Computed values

ordered Mo0.375W0.625N (C2/m, No. 12) by DFT-PBE (remark: doubtful: the cells may differ in a second way, such as a distortion that only some of them made, so their differences needn't come from the stated change) → D(E) averaged from about 0.4 eV below to about 0.4 eV above EF 0.430 states/eV per atom, total energy with respect to the Cm-ordered phase 7.226 meV per atom
Cu3VSe2S2 (Cmm2, No. 35), (010)-plane biaxial strain: -2.4% by DFT-r2SCAN → longest Se bond length in the first coordination shell 2.416 Å, out-of-plane strain ε⊥ for the (010) orientation 1.781 %
ordered InP0.2As0.8 (Cm, No. 8), (001)-plane biaxial strain: -1.5% by DFT-r2SCAN → a 14.02 Å, b-axis lattice constant 4.229 Å, c-axis lattice parameter 10.53 Å, calculated density 5.471 g/cm^3, average nearest-neighbor distance ⟨dNN⟩ 2.595 Å, shortest bond length from As to its first coordination sphere 2.619 Å
face-centered cubic Au, (001)-plane biaxial strain: +1.5% by SevenNet-0 (machine-learned potential) → E_strain 0.920 meV per atom, mean in-plane stress σ∥ (positive = tensile) 0.536 GPa
Pb2SnTiO6 (P4mm, No. 99) by SevenNet-l3i5+D3(BJ) (machine-learned potential) (remark: without LO-TO splitting) → highest optical phonon frequency at Γ 731 1/cm
PdAu (R-3m, No. 166), (0001)-plane biaxial strain: +2.4% by DFT-r2SCAN (remark: doubtful) → E_strain 12.26 meV per atom
ordered Ga2Sn0.5Si0.5O5 (Amm2, No. 38) by HSE06@PBE → calculated lowest direct bandgap 4.318 eV
ZnSnF6 (Pm, No. 6), (100) biaxial strain, ε∥ = +2%, ε⊥ = 0 by PBE+D3(BJ) → E_strain 3.459 meV per atom, mean in-plane stress σ∥ (positive = tensile) 1.962 GPa